formula  space group  system  method  result
SnSi<sub>3</sub>Ge<sub>4</sub>  P-43m  -  GGA-PBE  mass density 4.321 g/cm^3; mean nearest-neighbour distance 2.471 Å; a 5.745 Å; avg. distance from Si to its 4 NNs 2.452 Å; avg. distance from Sn to its 4 NNs 2.603 Å
GaAl2PAs2  Imm2  (010) surface, 18.0 Å film  PBE+D3(BJ)  valence band maximum below the vacuum level 5.3 eV